Simulation summary

Crystal & Space group & System & Method & Remark & Result \\
\hline
ScAu4 & I4/m & - & r²SCAN + Boltzmann transport with electron-phonon scattering & this method missed its lab check & a-axis phonon-limited resistivity at 295 K 10.9 uOhm cm; phonon-limited electrical resistivity along c at 295 K 11.1 uOhm cm; phonon-limited resistivity 3/Tr(σ) at 295 K 10.9 uOhm cm; carrier mean free path of the electrons at 295 K, as the ρλ product over the electron-phonon resistivity 15.2 nm \\
CuBe2 & Fd-3m, #227 & - & PBEsol + Boltzmann transport & the same calculation in r2SCAN missed its lab check & phonon-limited electrical resistivity at 295 K 5.04 uOhm cm; phonon-limited electrical resistivity at 373 K 7.06 uOhm cm; phonon-limited electrical resistivity at 673 K 14.6 uOhm cm \\
L12 Ag3In & - & - & r²SCAN+SOC + Boltzmann transport & the same calculation in r2SCAN missed its lab check & phonon-limited electrical resistivity at 295 K 5.79 uOhm cm; phonon-limited electrical resistivity at 373 K 7.36 uOhm cm; phonon-limited electrical resistivity at 673 K 13.3 uOhm cm \\
Nb3Be2 & P4/mbm, #127 & - & PBEsol + Boltzmann transport & the same calculation in r2SCAN missed its lab check; the mean free path is too short for Boltzmann transport to be reliable & a-axis phonon-limited resistivity at 295 K 48.3 uOhm cm; phonon-limited electrical resistivity along c at 295 K 27.9 uOhm cm; ρ_ph,avg at 295 K (average over directions) 38.9 uOhm cm \\
Heusler Ni2HfAl & - & - & RPBE + Boltzmann transport with electron-phonon scattering & the same calculation in r2SCAN missed its lab check & phonon-limited electrical resistivity at 295 K 36.2 uOhm cm; carrier mean free path of the electrons at 295 K, as the ρλ product over the electron-phonon resistivity 2.67 nm \\
C15 Al2Sc & Fd-3m & - & RPBE + Boltzmann transport & the same calculation in r2SCAN missed its lab check & phonon-limited electrical resistivity at 295 K 19.0 uOhm cm; phonon-limited electrical resistivity at 373 K 24.8 uOhm cm; phonon-limited electrical resistivity at 673 K 45.2 uOhm cm \\
Zr2InN MAX phase & - & - & r²SCAN + Boltzmann transport with electron-phonon scattering & this method missed its lab check & a-axis phonon-limited resistivity at 295 K 29.2 uOhm cm; phonon-limited electrical resistivity along c at 295 K 33.9 uOhm cm; phonon-limited resistivity 3/Tr(σ) at 295 K 30.6 uOhm cm; carrier mean free path of the electrons at 295 K, as the ρλ product over the electron-phonon resistivity 5.93 nm \\
CrB-type NiB & - & b > c > a & PBEsol + Boltzmann transport with electron-phonon scattering & the same calculation in r2SCAN missed its lab check & a-axis phonon-limited resistivity at 295 K 12.3 uOhm cm; ρ_b(295 K), phonon-limited 9.72 uOhm cm; phonon-limited electrical resistivity along c at 295 K 8.22 uOhm cm; phonon-limited resistivity 3/Tr(σ) at 295 K 9.80 uOhm cm; carrier mean free path of the electrons at 295 K, as the ρλ product over the electron-phonon resistivity 11.1 nm \\
Nb3B4 & Immm, #71 & a is the shortest and c the longest lattice vector & r²SCAN + Boltzmann transport with electron-phonon scattering & this method missed its lab check & a-axis phonon-limited resistivity at 295 K 7.85 uOhm cm; ρ_b(295 K), phonon-limited 10.3 uOhm cm; phonon-limited electrical resistivity along c at 295 K 11.3 uOhm cm; phonon-limited resistivity 3/Tr(σ) at 295 K 9.59 uOhm cm; carrier mean free path of the electrons at 295 K, as the ρλ product over the electron-phonon resistivity 10.9 nm \\
LiAg2Al & Fm-3m, #225 & - & r²SCAN + Boltzmann transport & this method missed its lab check & phonon-limited electrical resistivity at 295 K 4.72 uOhm cm; phonon-limited electrical resistivity at 373 K 6.11 uOhm cm; phonon-limited electrical resistivity at 673 K 11.3 uOhm cm \\
tetragonal LaC2 & I4/mmm & - & r²SCAN + Boltzmann transport with electron-phonon scattering & this method missed its lab check & a-axis phonon-limited resistivity at 295 K 19.7 uOhm cm; phonon-limited electrical resistivity along c at 295 K 11.4 uOhm cm; phonon-limited resistivity 3/Tr(σ) at 295 K 15.8 uOhm cm; carrier mean free path of the electrons at 295 K, as the ρλ product over the electron-phonon resistivity 7.88 nm \\
Ta2N & P-3m1, #164 & - & r²SCAN + Boltzmann transport with electron-phonon scattering & this method missed its lab check & a-axis phonon-limited resistivity at 295 K 22.4 uOhm cm; phonon-limited electrical resistivity along c at 295 K 12.7 uOhm cm; phonon-limited resistivity 3/Tr(σ) at 295 K 17.9 uOhm cm; carrier mean free path of the electrons at 295 K, as the ρλ product over the electron-phonon resistivity 5.35 nm \\
ScOs2 & P63/mmc & - & RPBE + Boltzmann transport & the same calculation in r2SCAN missed its lab check; the mean free path is too short for Boltzmann transport to be reliable & a-axis phonon-limited resistivity at 295 K 105 uOhm cm; phonon-limited electrical resistivity along c at 295 K 35.9 uOhm cm; ρ_ph,avg at 295 K (average over directions) 63.9 uOhm cm \\
Zr4Al3 & P6/mmm, #191 & - & RPBE + Boltzmann transport & the same calculation in r2SCAN missed its lab check & a-axis phonon-limited resistivity at 295 K 34.2 uOhm cm; phonon-limited electrical resistivity along c at 295 K 16.5 uOhm cm; ρ_ph,avg at 295 K (average over directions) 25.2 uOhm cm \\
Cu2HfIn & Fm-3m, #225 & - & RPBE + Boltzmann transport with electron-phonon scattering & the same calculation in r2SCAN missed its lab check & phonon-limited electrical resistivity at 295 K 13.7 uOhm cm; carrier mean free path of the electrons at 295 K, as the ρλ product over the electron-phonon resistivity 9.38 nm \\
anti-CdI2-type Ag2F & - & - & RPBE + Boltzmann transport with electron-phonon scattering & the same calculation in r2SCAN missed its lab check & a-axis phonon-limited resistivity at 295 K 21.4 uOhm cm; phonon-limited electrical resistivity along c at 295 K 153 uOhm cm; phonon-limited resistivity 3/Tr(σ) at 295 K 30.0 uOhm cm; carrier mean free path of the electrons at 295 K, as the ρλ product over the electron-phonon resistivity 7.89 nm \\
Nb2SnC MAX phase & - & - & PBEsol + Boltzmann transport & the same calculation in r2SCAN missed its lab check & a-axis phonon-limited resistivity at 295 K 11.9 uOhm cm; phonon-limited electrical resistivity along c at 295 K 25.2 uOhm cm; ρ_ph,avg at 295 K (average over directions) 14.4 uOhm cm \\
RuAl2 & I4/mmm, #139 & - & RPBE + Boltzmann transport with electron-phonon scattering & the same calculation in r2SCAN missed its lab check; it has a gap, or nearly one, in some functional, so may be no metal & a-axis phonon-limited resistivity at 295 K 60.5 uOhm cm; phonon-limited electrical resistivity along c at 295 K 30.2 uOhm cm; phonon-limited resistivity 3/Tr(σ) at 295 K 45.4 uOhm cm; carrier mean free path of the electrons at 295 K, as the ρλ product over the electron-phonon resistivity 33.4 nm \\
rock salt ZrP & - & - & PBEsol + Boltzmann transport & the same calculation in r2SCAN missed its lab check; the mean free path is too short for Boltzmann transport to be reliable & phonon-limited electrical resistivity at 295 K 22.9 uOhm cm; phonon-limited electrical resistivity at 373 K 29.5 uOhm cm; phonon-limited electrical resistivity at 673 K 52.8 uOhm cm \\
D022 NbPd3 & I4/mmm & - & r²SCAN + Boltzmann transport with electron-phonon scattering & this method missed its lab check & a-axis phonon-limited resistivity at 295 K 11.1 uOhm cm; phonon-limited electrical resistivity along c at 295 K 19.9 uOhm cm; phonon-limited resistivity 3/Tr(σ) at 295 K 13.1 uOhm cm; carrier mean free path of the electrons at 295 K, as the ρλ product over the electron-phonon resistivity 10.2 nm \\
alpha-LiBi & - & - & RPBE + Boltzmann transport with electron-phonon scattering & the same calculation in r2SCAN missed its lab check & a-axis phonon-limited resistivity at 295 K 10.4 uOhm cm; phonon-limited electrical resistivity along c at 295 K 23.6 uOhm cm; phonon-limited resistivity 3/Tr(σ) at 295 K 12.7 uOhm cm; carrier mean free path of the electrons at 295 K, as the ρλ product over the electron-phonon resistivity 7.92 nm \\
CoSn-type NiIn & - & - & PBEsol + Boltzmann transport & the same calculation in r2SCAN missed its lab check & a-axis phonon-limited resistivity at 295 K 23.1 uOhm cm; phonon-limited electrical resistivity along c at 295 K 3.41 uOhm cm; ρ_ph,avg at 295 K (average over directions) 7.89 uOhm cm \\
L21 Au2ScAl & - & - & r²SCAN + Boltzmann transport with electron-phonon scattering & this method missed its lab check; the phonons aren't converged & phonon-limited electrical resistivity at 295 K 42.4 uOhm cm; carrier mean free path of the electrons at 295 K, as the ρλ product over the electron-phonon resistivity 2.44 nm \\
half-Heusler MgCuSn & - & - & r²SCAN + Boltzmann transport & this method missed its lab check & phonon-limited electrical resistivity at 295 K 5.77 uOhm cm; phonon-limited electrical resistivity at 373 K 7.43 uOhm cm; phonon-limited electrical resistivity at 673 K 13.7 uOhm cm \\
RhZn & Pm-3m, #221 & - & PBEsol + Boltzmann transport with electron-phonon scattering & the same calculation in r2SCAN missed its lab check & phonon-limited electrical resistivity at 295 K 5.04 uOhm cm; carrier mean free path of the electrons at 295 K, as the ρλ product over the electron-phonon resistivity 14.3 nm \\
CuAu-type MgIn & - & - & r²SCAN + Boltzmann transport & this method missed its lab check & a-axis phonon-limited resistivity at 295 K 5.00 uOhm cm; phonon-limited electrical resistivity along c at 295 K 6.11 uOhm cm; ρ_ph,avg at 295 K (average over directions) 5.32 uOhm cm \\
V & Im-3m, #229 & - & r²SCAN + Boltzmann transport & the phonons aren't converged; the mean free path is too short for Boltzmann transport to be reliable & phonon-limited electrical resistivity at 295 K 29.5 uOhm cm; phonon-limited electrical resistivity at 373 K 37.6 uOhm cm; phonon-limited electrical resistivity at 673 K 65.8 uOhm cm \\
hcp Re & - & - & RPBE + Boltzmann transport & the phonons aren't converged; the lattice has imaginary phonons at 295 K in one or more functionals & a-axis phonon-limited resistivity at 295 K 16.6 uOhm cm; phonon-limited electrical resistivity along c at 295 K 11.6 uOhm cm; ρ_ph,avg at 295 K (average over directions) 14.5 uOhm cm \\
CsCl-type LuHg & - & - & PBEsol + Boltzmann transport with electron-phonon scattering & the same calculation in r2SCAN missed its lab check & phonon-limited electrical resistivity at 295 K 23.5 uOhm cm; carrier mean free path of the electrons at 295 K, as the ρλ product over the electron-phonon resistivity 5.06 nm \\
Hf2Cd & I4/mmm, #139 & - & PBEsol + Boltzmann transport with electron-phonon scattering & the same calculation in r2SCAN missed its lab check & a-axis phonon-limited resistivity at 295 K 29.9 uOhm cm; phonon-limited electrical resistivity along c at 295 K 39.5 uOhm cm; phonon-limited resistivity 3/Tr(σ) at 295 K 32.5 uOhm cm; carrier mean free path of the electrons at 295 K, as the ρλ product over the electron-phonon resistivity 4.68 nm \\
Li2IrIn & F-43m & - & r²SCAN + Boltzmann transport & this method missed its lab check & phonon-limited electrical resistivity at 295 K 7.60 uOhm cm; phonon-limited electrical resistivity at 373 K 9.84 uOhm cm; phonon-limited electrical resistivity at 673 K 18.4 uOhm cm \\
L12 NbZn3 & - & - & PBEsol + Boltzmann transport with electron-phonon scattering & the same calculation in r2SCAN missed its lab check & phonon-limited electrical resistivity at 295 K 10.6 uOhm cm; carrier mean free path of the electrons at 295 K, as the ρλ product over the electron-phonon resistivity 13.8 nm \\